Calculated properties

compound & symmetry & functional & shear modulus [GPa] & Young's modulus [GPa] & Poisson ratio & density [g/cm³] & hydrostatic bulk modulus [GPa] & universal anisotropy index & experiment \\
\hline
cubic CPrRh$_{3}$ & #221 & DFT (r2SCAN) & 67.9 & 183 & 0.35 & 10.2 & 199 & 0.01 & - \\
monoclinic C$_{11}$H$_{10}$N$_{2}$O & No. 9 & r²SCAN+rVV10 & 6.8 & 17.4 & 0.29 & 1.49 & 12.9 & 2.4 & - \\
CaAu5 & F-43m & DFT (r2SCAN) & 29.2 & 80.8 & 0.38 & 14.4 & 114 & 0.37 & - \\
orthorhombic W$_{2}$MoNiB$_{3}$ & No. 63 & DFT (r2SCAN) & 213 & 529 & 0.24 & 12.8 & 342 & 0.11 & - \\
tetragonal Rh$_{4}$Pt$_{2}$In$_{2}$B & No. 139 & DFT (r2SCAN) & 78.5 & 210 & 0.34 & 13.1 & 218 & 0.18 & - \\
monoclinic C$_{4}$HBr$_{2}$NO$_{2}$ & No. 14 & r²SCAN+rVV10 & 6.8 & 17.9 & 0.32 & 2.82 & 14.1 & 9.5 & - \\
weissbergite (thallium antimony disulfide) & - & r²SCAN+rVV10 & 11.2 & 29.4 & 0.31 & 6.06 & 25.7 & 2.0 & density = 5.79 g/cm³ (weissbergite) \\
rhombohedral Ta$_{2}$VSe$_{2}$S$_{4}$ & No. 160 & r²SCAN+rVV10 & 28.7 & 72.5 & 0.26 & 6.47 & 37.7 & 6.2 & - \\
orthorhombic ferrous disulfide & - & DFT (r2SCAN) & 136 & 316 & 0.16 & 4.93 & 155 & 0.23 & density = 4.89 g/cm³ (marcasite, specific gravity), bulk modulus = 146.5 GPa (marcasite, 298 K, DAC XRD compression); FeS2 (pyrite, Pa-3): shear modulus = 132.5 GPa, Young's modulus = 286.8 GPa (298 K, average value), Poisson's ratio = 0.15 \\
rhombohedral Ba$_{6}$IrPtAu$_{2}$ & No. 146 & DFT (r2SCAN) & 9.6 & 25.6 & 0.34 & 6.56 & 26.4 & 0.27 & - \\
Sc10Al3Sb3 & P-62m & DFT (r2SCAN) & 55.9 & 135 & 0.21 & 4.16 & 75.7 & 0.05 & - \\
Sc4Ni3Au & R-3m & DFT (r2SCAN) & 41.1 & 110 & 0.34 & 6.91 & 114 & 0.02 & - \\
tetragonal Ir$_{2}$AgB$_{2}$ & No. 139 & DFT (r2SCAN) & 97.1 & 250 & 0.29 & 14.1 & 197 & 0.29 & - \\
rhombohedral Sc$_{2}$Ni$_{3}$Sn$_{2}$ & No. 160 & DFT (r2SCAN) & 58.6 & 151 & 0.29 & 7.14 & 121 & 0.23 & - \\
trigonal BaZr(PO$_{4}$)$_{2}$ & No. 147 & DFT (r2SCAN) & 33.7 & 77.3 & 0.15 & 3.96 & 34.7 & 1.0 & - \\
orthorhombic Zr$_{3}$IrC & No. 63 & DFT (r2SCAN) & 70.9 & 186 & 0.31 & 9.10 & 168 & 0.33 & - \\
C11H9NO4 & P21 & r²SCAN+rVV10 & 5.2 & 13.9 & 0.34 & 1.56 & 13.7 & 6.2 & - \\
Ca2MgZnBi4 & I-4m2 & r²SCAN+rVV10 & 25.7 & 63.6 & 0.24 & 7.39 & 37.9 & 0.41 & - \\
monoclinic Pd$_{2}$Ag$_{3}$Au$_{2}$ & No. 12 & DFT (r2SCAN) & 37.9 & 104 & 0.37 & 13.3 & 139 & 1.1 & - \\
orthorhombic SrAgGa$_{2}$ & No. 63 & DFT (r2SCAN) & 32.3 & 80.6 & 0.25 & 6.33 & 52.6 & 0.20 & - \\
alpha-samarium metaborate & - & DFT (r2SCAN) & 54.9 & 145 & 0.32 & 4.68 & 128 & 5.7 & - \\
tetragonal As$_{2}$Ni$_{4}$Tm & #136 & DFT (r2SCAN) & 69.2 & 182 & 0.32 & 9.65 & 165 & 0.21 & - \\
tetragonal V$_{2}$FeRu$_{3}$ & No. 123 & DFT (r2SCAN) & 110 & 286 & 0.31 & 9.57 & 247 & 0.04 & - \\
orthorhombic Zr$_{6}$InBi & No. 38 & DFT (r2SCAN) & 43.6 & 114 & 0.31 & 7.93 & 98.1 & 0.42 & - \\